| Formula | System | Theory | Outward z-displacement of O at time 5.26 fs [Å] | Outward z-displacement of O at time 10.82 fs [Å] | Outward z-displacement of O at time 15.9 fs [Å] | Outward z-displacement of O at time 23.02 fs [Å] | Outward z-displacement of O at time 32.09 fs [Å] | Outward z-displacement of O at time 43.14 fs [Å] |
|---|---|---|---|---|---|---|---|---|
| fluorinated wurtzite ZnO(0001), with 5.6 bridging F per nm² | recoil ejection of O from the surface, O sitting 1.69 Å below the top atom, 4-fold coordinated to substrate Zn, one run after a 8.959 eV kick straight out along the normal, lateral cell area 1.08 nm², 0 K | r2SCAN molecular dynamics | 0.54 | 1.07 | 1.52 | 2.03 | 2.53 | 3.01 |